Computed values

With r2SCAN, we obtain for Si impurity at the Σ5 (210)[001] symmetric tilt grain boundary in face-centered cubic Al (area per solute atom of 0.89 nm²) (remark: only its sign was checked against measurements) a free-surface minus interface segregation energy per solute atom (Rice-Wang, negative = embrittling), with the most stable site on either fracture surface of -0.24 eV and a Δ(2γ_int), solute at its most stable site on either fracture surface of -0.04 J m-2. Calculations on Ta_Si at the (114)[11̄0] symmetric tilt grain boundary in C11b WSi₂ (area per solute atom of 0.82 nm²) with PBEsol (remark: not checked against measurements; the fracture surfaces are metastable) yield a free-surface minus interface segregation energy per solute atom (Rice-Wang, negative = embrittling), with the most stable site on either fracture surface of -0.24 eV. With RPBE, we obtain for Sn at the coincidence interface of Ru(0001) with bcc Ta(110) (area per solute 0.76 nm², surface cell ratio 6:5, relative rotation 19.5°, residual Ta strain 0.2% / -1.8%) (remark: the same calculation in r2SCAN missed its lab check; an idealized interface, with no sites tried inside the Ta; the conductor would break within itself first) a Rice-Wang embrittlement energy per solute atom, signed negative for embrittlers and positive for cohesion enhancers, solute ending up on the Ta fracture surface of -1.26 eV. With PBEsol, we obtain for interfacial Ru in the Mo(110)/Si₃N₄(0001) coincidence interface (beta polymorph of Si₃N₄) (Γ = 1/1.05 atoms/nm², 15:2 interface supercell, twisted by 19.5°, Si₃N₄ lattice strained 3.6% and 1.5%) (remark: the same calculation in r2SCAN missed its lab check; an idealized interface, with no sites tried inside the Si3N4; the fracture surfaces are metastable; the parted face has a broken bond, near which the guest sits; includes a transfer of charge that parted faces wouldn't have) a change in Griffith work of interfacial separation per solute atom (Rice-Wang, negative if embrittling), solute on the Si₃N₄ fracture surface of 1.18 eV. Calculations on C_Si substitutional defect at the coincidence-site interface of tetragonal-phase MoSi₂(110) and Ta-terminated WC-structured TaN(0001) (Γ = 1/0.71 atoms/nm², 4:9 interface supercell, twisted by 0.1°, TaN lattice strained 2.8% and 2.5%) with RPBE (remark: the same calculation in r2SCAN missed its lab check; an idealized interface, with no sites tried inside the TaN; the conductor would break within itself first) yield a change in Griffith work of interfacial separation per solute atom (Rice-Wang, negative if embrittling), solute on the TaN fracture surface of -0.90 eV. Calculations on Bi at the coincidence interface of Cu(111) with Ti(0001) (one solute atom per 0.66 nm², matched at 4:3 surface cells, rotated by 30°, Ti strained by -0.6% and -0.6%) with RPBE (remark: the same calculation in r2SCAN missed its lab check; an idealized interface, with no sites tried inside the Ti; the conductor would break within itself first) yield a Rice-Wang embrittlement energy per solute atom, signed negative for embrittlers and positive for cohesion enhancers, solute ending up on the Cu fracture surface of -1.81 eV. With r2SCAN, we obtain for Ta at the coincidence interface of Ir(111) with Ta-terminated WC-type TaN(0001) (Γ = 1/1.02 atoms/nm², 16:13 interface supercell, twisted by 13.9°, TaN lattice strained 2.7% and 2.7%) (remark: this method missed its lab check; an idealized interface, with no sites tried inside the TaN; the host has moments that may be an artifact; the conductor would break within itself first) a Rice-Wang embrittlement energy per solute atom, signed negative for embrittlers and positive for cohesion enhancers, solute ending up on the Ir fracture surface of -0.38 eV and a change in ideal work of separation per area, solute remaining on the Ir surface of -0.06 J m-2. With r2SCAN, we obtain for interstitial boron at the Σ = 9 (221)[11̄0] symmetrical tilt grain boundary in RuAl with the CsCl structure (area per solute atom of 0.80 nm²) (remark: not checked against measurements; the fracture surfaces are metastable) a change in ideal work of separation per segregant atom, Rice-Wang thermodynamic model, segregant remaining at its as-fractured site (negative if embrittling) of 0.21 eV, a change in work of separation per unit area (solute left in its as-cleaved position) of 0.04 J m-2 and a free-surface segregation energy from an interstitial site in bulk RuAl (negative if bound), solute left where the cleavage finds it of -1.57 eV.